Computed values

zincblende GaP, gallium-site cadmium adjacent to phosphorus-site nitrogen (CdGa–NP), -1 charge state, C_3v configuration by RPBE at r2SCAN's lattice -> average N–Ga bond length (3 bonds of the defect N, 64-site supercell, single k-point) 2.001 Å